Calculated properties

PBEsol run on HgSe2Te2Zn3 (space group Pmm2), [100] axis strained uniaxially by +1% finished: lowest q = 0 optical phonon frequency ν_opt (minus sign if imaginary) = 23.61 cm⁻¹